First-principles data

The point defect Al_{In} in indium(III) phosphide (InP) (charge state q = 0) was studied in PBEsol (partly with r²SCAN force constants) + T-matrix and Boltzmann transport (remark: the same calculation in r2SCAN missed its lab check), where its defect concentration n_d that lowers κ_L by 10% at room temperature equals 9.5e+18 cm^-3 and its defect concentration n_d that lowers κ_L by 50% at room temperature equals 1.4e+20 cm^-3.

The point defect Si_{i} in gallium(III) nitride (GaN) (q = +4, without phonon-carrier scattering, orientational average) was studied in r²SCAN + T-matrix and Boltzmann transport (remark: this method missed its lab check on dopants that give free carriers; the defect's scattering is probably a little low), where its defect concentration n_d that lowers κ_L by 10% at room temperature equals 2.1e+18 cm^-3 and its defect concentration n_d that lowers κ_L by 50% at room temperature equals 3.2e+19 cm^-3.

The point defect P_{As} in aluminum arsenide (AlAs) (charge state q = 0) was studied in r²SCAN + T-matrix and Boltzmann transport (remark: this method missed its lab check), where its defect concentration n_d that lowers κ_L by 10% at room temperature equals 1.3e+19 cm^-3 and its defect concentration n_d that lowers κ_L by 50% at room temperature equals 2.2e+20 cm^-3.

Within PBEsol (partly with r²SCAN force constants) + T-matrix and Boltzmann transport, the point defect P_{B} in c-boron arsenide (charge state q = 0) (remark: the same calculation in r2SCAN missed its lab check; rough, as its electronic state depends on the k-points; the force constants are rough) is found to have a defect concentration n_d that lowers κ_L by 10% at room temperature of 5e+17 cm^-3 and a defect concentration n_d that lowers κ_L by 50% at room temperature of 5.1e+18 cm^-3.

Within HSE06 (partly with r²SCAN force constants) + T-matrix and Boltzmann transport, V_N in cubic boron nitride (+3 charge state, excluding phonon scattering by free carriers) (remark: the same calculation in r2SCAN missed its lab check on dopants that give free carriers; the defect's scattering is probably a little low; a lower structure may have been missed; this charge state may not be the stable one) is found to have a defect concentration n_d that lowers κ_L by 10% at room temperature of 2.5e+18 cm^-3 and a defect concentration n_d that lowers κ_L by 50% at room temperature of 3.5e+19 cm^-3.

Within PBEsol (partly with r²SCAN force constants) + T-matrix and Boltzmann transport, the point defect Ga_{Si} in beta-silicon nitride (q = -1, without phonon-carrier scattering, orientational average) (remark: the same calculation in r2SCAN missed its lab check on dopants that give free carriers; the defect's scattering is probably a little low; this method makes the pure crystal's conductivity far too high; a defect's relative effect may be much too large) is found to have a defect concentration n_d that lowers κ_L by 10% at room temperature of 5.7e+18 cm^-3 and a defect concentration n_d that lowers κ_L by 50% at room temperature of 8.9e+19 cm^-3.

Within HSE06 (partly with r²SCAN force constants) + T-matrix and Boltzmann transport, the point defect Sn_{Ga} in gallium(III) arsenide (GaAs) (+1 charge state, excluding phonon scattering by free carriers) (remark: the same calculation in r2SCAN missed its lab check on dopants that give free carriers; the defect's scattering is probably a little low) is found to have a defect concentration n_d that lowers κ_L by 10% at room temperature of 4.2e+19 cm^-3 and a defect concentration n_d that lowers κ_L by 50% at room temperature of 6.8e+20 cm^-3.

The point defect Sc_{C} in cubic diamond (carbon) (-1 charge state, excluding phonon scattering by free carriers) was studied in HSE06 (partly with r²SCAN force constants) + T-matrix and Boltzmann transport (remark: the same calculation in r2SCAN missed its lab check on dopants that give free carriers; may not be converged in the phonon mesh; from a small supercell, whose images affect the defect strongly), where its defect concentration n_d that lowers κ_L by 10% at room temperature equals 1.3e+18 cm^-3 and its defect concentration n_d that lowers κ_L by 50% at room temperature equals 1.7e+19 cm^-3.